Al2Ir2Sr(1 0 3) (P4/nmm) by r2SCAN meta-GGA => WF 3.80 eV
La3Sb2Sr(0 0 1) (P4/nmm) by DFT (PBE) => WF 2.07 eV
DyMgSi(1 1 2) (Pnma) by r2SCAN meta-GGA => WF 3.64 eV
AcCa2Ge2Pt(1 0 1) (Pnma) by r2SCAN meta-GGA => WF 2.29 eV
LiPtAl2 (Fm-3m), (111) surface by r2SCAN meta-GGA => WF 3.35 eV
CsCl-type AlOs(1 1 0) by r2SCAN meta-GGA => WF 4.90 eV
Ca2AuN (Cmcm), (010) surface by DFT (PBE) => WF 4.08 eV
BiNb2Ta7(0 0 1) (C2/m) by r2SCAN+rVV10 => WF 4.12 eV